Calculated properties

The (010) surface plane of monoclinic Al3BNP3 (Cm) (3.5 Å thick layer) was studied in HSE06, where its IP equals 6.29 eV.

The (110) surface plane of orthorhombic Ba4AsSe2 (Cmcm) (8.7 Å thick layer) was studied in r2SCAN+SOC, where its IP equals 2.02 eV.

The (110) surface plane of monoclinic RbAg3Te2 (rubidium silver telluride) (C2/m) (8.7 Å thick layer) was studied in rev-vdW-DF2, where its IP equals 3.95 eV.

Within r2SCAN, the (100) surface plane of orthorhombic BaZnO2 (barium zinc oxide) (Pna2_1) (6.3 Å thick layer) is found to have an IP of 3.33 eV.

The (110) surface plane of triclinic In6HgTe4 (indium mercury telluride) (P-1) (4.0 Å thick layer) was studied in PBEsol, where its IP equals 4.62 eV.

Within PBEsol, the (10-10) surface plane of trigonal K2Mg2Si2O7 (P-31m) (13.2 Å thick layer) is found to have an IP of 4.15 eV.

The (110) surface plane of monoclinic LaCu2F6 (lanthanum copper fluoride) (C2/m) (3.7 Å thick layer) was studied in r2SCAN+D4, where its IP equals 4.86 eV.

Within r2SCAN, a neutral vacant Bi site (VBi) in a sheet of ZnBi2F12 (zinc bismuth fluoride) (30-atom supercell) is found to have an IP of 10.01 eV.

Within HSE06, the (001) surface plane of cubic IrAsTe (P2_13) (15.4 Å thick layer) is found to have an IP of 5.26 eV.

The (100) surface plane of monoclinic CdC4N2H4Cl2 (C2/m) (5.8 Å thick layer) was studied in HSE06, where its IP equals 7.20 eV.

Within MGGAC, the (11-20) surface of CdZn3S2Te2 (P3m1) (8.3 Å film) is found to have an IP of 6.10 eV.

The (101) surface plane of tetragonal AuAlS2 (gold aluminum sulfide) (P4_2/m) (8.3 Å thick layer) was studied in PBEsol, where its IP equals 6.24 eV.

Within r2SCAN+SOC, the (100) surface plane of tetragonal Cs2MgBr4 (cesium magnesium bromide) (I4/mmm) (10.7 Å thick layer) is found to have an IP of 5.61 eV.

Within HSEsol, the (101) surface plane of tetragonal Rb2PoCl6 (I4/m) (6.0 Å thick layer) is found to have an IP of 7.48 eV.

Within PBEsol, the (010) surface plane of orthorhombic Cd4S3Se (Pmn2_1) (14.4 Å thick layer) is found to have an IP of 5.82 eV.

The (010) surface plane of orthorhombic NaLiTe (sodium lithium telluride) (Pnma) (4.6 Å thick layer) was studied in rSCAN, where its IP equals 4.53 eV.

The (010) surface plane of orthorhombic CsCNSe (Pnma) (6.3 Å thick layer) was studied in WC, where its IP equals 5.21 eV.

The (100) surface plane of tetragonal MgAg2SiTe4 (I-42m) (12.6 Å thick layer) was studied in TASK, where its IP equals 5.71 eV.

Within HSE06, the (010) surface of Cu2GeS3 (Imm2) (11.0 Å film) is found to have an IP of 5.29 eV.

Within HSE06+D3(BJ), an isolated sheet of monoclinic In2Ga2Se5Te (Cm) (1 monolayer) (remark: doubtful) is found to have an IP of 6.16 eV.

Within r2SCAN+D3(BJ), the (110) surface of RbScO2 (I-42d) (10.5 Å film) is found to have an IP of 4.50 eV.

The (010) surface plane of monoclinic PbSnSSe (P2_1/m) (8.4 Å thick layer) was studied in HSE06, where its IP equals 5.08 eV.

Within HSE06, the (110) surface of HgZnTe2 (I-42d) (8.9 Å film) is found to have an IP of 5.54 eV.

The (100) surface plane of orthorhombic Cs2TlSb (cesium thallium antimonide) (Imm2) (11.5 Å thick layer) was studied in r2SCAN+D3(BJ)-ATM+SOC, where its IP equals 2.10 eV.